Q: What does r²SCAN+D4 give for MgAg2La(110) (Fm-3m, no. 225) (thickness t = 5.0 Å)?
A: The WF is 2.73 eV.

Task: estimate the r²SCAN+SOC result for a neutral S-on-Hg antisite defect in ordered Hg0.25Zn0.75S (P-4m2, no. 115) (32-atom supercell, +1.2% in-plane biaxial strain, (001)-oriented in the ordered crystal's frame, pure-element reservoirs) (remark: doubtful: it includes the strain energy of another functional's geometry).
Answer: ΔEf 2.45 eV

Task: estimate the DFT (r2SCAN) result for Nb2WV3C3 (R3, no. 146).
Answer: average volume per atom 12.2 Å3/atom

Task: estimate the DFT-PBE result for a neutral Mo vacancy (site 2 of 2) in molybdenum mononitride (P63/mmc, no. 194) (32-atom supercell).
Answer: N(E) within ~0.4 eV of EF 0.403 states/eV per atom

Task: estimate the DFT-PBE result for a free-standing 2D crystal of ScBiSb2Se2Te4.
Answer: mixing energy relative to isostructural BiSbSeTe2 and ScSbSeTe2 sheets 5.279 meV atom⁻¹

Q: What does DFT-PBEsol give for a substitutional Fe impurity at the Ga site (site 3 of 3) in In4Ga3As7 (Cm, no. 8) (1/9 substitution)?
A: The a is 7.237 Å, the lattice parameter b is 4.176 Å, the c lattice constant is 23.89 Å, the ⟨dNN⟩ (dopant site, 4-fold coordination) is 2.394 Å and the ΔV/V (per-atom volumes) is -0.685 %.

Task: estimate the DFT-PBE result for a substitutional Co impurity at the Si site (site 7 of 7) in ordered Ge0.125Si0.875 (R3m, no. 160) (1/28 substitution) (remark: doubtful: the moment doesn't fit the electron count, so bands are partly filled on this k-mesh).
Answer: cell spin magnetic moment 0.814 μ_B and largest on-site spin moment 0.492 μ_B

Task: estimate the DFT-PBE result for GaAl2(001) (I4/mmm, no. 139) (thickness t = 17.6 Å).
Answer: N(E) within ~0.2 eV of EF 0.403 states/eV per atom